Computed values

r²SCAN predicts that NbZrSi (space group P4/nmm) has an imaginary part of the dielectric constant due to interband transitions at 3 eV of 19 and an imaginary part of the dielectric constant due to interband transitions at 5 eV of 8.5.
r2SCAN+rVV10 predicts that CuRhSr2 (space group R3m) has an imaginary part of the dielectric constant due to interband transitions at 3 eV of 6.6 and an imaginary part of the dielectric constant due to interband transitions at 5 eV of 2.6.
r²SCAN predicts that Rh6Ti2B (space group Fm-3m) has an imaginary part of the dielectric constant due to interband transitions at 0.5 eV of 34, an imaginary part of the dielectric constant due to interband transitions at 0.75 eV of 39, an imaginary part of the dielectric constant due to interband transitions at 1 eV of 35, an imaginary part of the dielectric constant due to interband transitions at 1.25 eV of 23, an imaginary part of the dielectric constant due to interband transitions at 1.5 eV of 24 and an imaginary part of the dielectric constant due to interband transitions at 2 eV of 40.
r²SCAN gives Sn4GaAg3Ca2 (space group P-4m2) an imaginary part of the dielectric constant due to interband transitions at 3 eV of 16 and an imaginary part of the dielectric constant due to interband transitions at 5 eV of 4.5.